Simulation summary

amorphous InGaZnO4 (cooled at 3 K/ps), 13 O atoms (those within 4 Å of the defect) at an O vacancy holding one H (charge +1; as H on metal; the missing O was bonded to 2 In, 1 Ga and 1 Zn; nearest metals In at 2.1 Å, Zn at 2.2 Å, Ga at 2.2 Å, In at 2.8 Å and Ga at 3.3 Å); DFT (r2SCAN) (remark: not checked against measurements; a learned potential made the glass; includes a lasting rearrangement of the glass; without the cell's charged background, about 0.2 eV higher per unit of positive charge); site-averaged initial-state O 1s CLBE shift relative to the same sites without the defect: -0.01 eV